crystal; space group; method; result
TlVBr2F; P4/mmm; r2SCAN+U+rVV10; magnitude of the V spin magnetic moment with spin-orbit coupling 2.19 μ_B
Nb9O25W; No. 85; r2SCAN+U; computed energy gap including spin-orbit interaction 0.00 eV
GaLa2Pt2; No. 65; r2SCAN; "Vzz(La) 6.98 ×10²¹ V/m²; quadrupole asymmetry parameter for lanthanum 0.70; magnitude of the La quadrupole coupling constant 34.8 MHz; highest pure quadrupole resonance frequency of lanthanum 7.06 MHz; Vzz(Ga) -9.23 ×10²¹ V/m²; quadrupole asymmetry parameter for gallium 0.27"
Br6CeCsTl; No. 163; HSE06; "computed smallest direct band-gap energy Eg,dir 2.23 eV; computed energy gap including spin-orbit interaction 2.02 eV; computed minimum direct band gap with spin-orbit coupling 2.02 eV"